clean Pt(111), surface Pt atom (bonded to 9 Pt, and to C and Ni of the adsorbate; 0.1 Å above the adsorbate-free surface's top heavy atom) beside the adsorbed product of the step Ni(CO)4 → Ni(CO)3* + CO*, adsorption density 0.94 nm⁻²
functional: r2SCAN+rVV10
remark: the program warned about the relaxation's electronic state; the product may have lower forms
shortest Pt–Pt bond length: 2.77 Å
longest Pt-Pt bond distance: 2.88 Å
platinum–carbon bond distance to the adsorbate: 2.10 Å
platinum–nickel bond distance to the adsorbate: 2.59 Å